Computed values

SiC(110) [F$\bar{4}$3m] with a SrRuO$_{3}$(100) overlayer was studied in r2SCAN+rVV10 (remark: this method failed a lab check: work of separation), where its work of separation equals 3.98 J/m².
Within DFT (r2SCAN), the interface between amorphous Si$_{0.8}$Ge$_{0.2}$O$_{2}$ and 4H-SiC (remark: a learned potential made the glass) is found to have an insulator density of 2.526 g/cm³ and an insulator's optical permittivity of 2.203.